First-principles data

Task: estimate the DFT-HSE06 result for a C vacancy in 4H-carborundum [P63mc] (4H polytype, charge -1, spin 1/2, on the quasi-cubic site of C, about Cs symmetry, nucleus: C with 4 Si at 1.87 to 1.95 Å, 3.54 Å from the atom with the most spin, mean of 2 alike).
Answer: ¹³C hyperfine tensor eigenvalue with the smallest absolute value 18.3 MHz, middle principal component of the carbon-13 HFC tensor (ordered by magnitude) 18.6 MHz, largest-magnitude principal component of the carbon-13 HFC tensor 28.1 MHz and core-polarization contribution to the ¹³C isotropic hyperfine coupling constant -3.05 MHz